Simulation summary

The (0 0 1) facet of Mo₂PrSi₂C [No. 123] was studied in r²SCAN, where its surface energy equals 1.60 J/m².

The (1 0 0) facet of Be₃CdSe₄ [No. 31] was studied in r²SCAN, where its surface energy equals 0.38 J/m².